{"formula": "Rb5H3Cl2", "sg": "C2/m, No. 12", "case": "neutral H vacancy (V_H) (6-fold site), 30-atom cell", "xc": "SCAN+rVV10", "cell spin magnetic moment [μB]": 1.001, "maximum local spin moment [μB]": 0.016}
{"formula": "Ba2NiCu", "sg": "R3m", "xc": "MACE-MPA-0 (machine-learned potential)", "E_f [eV per atom]": -0.03}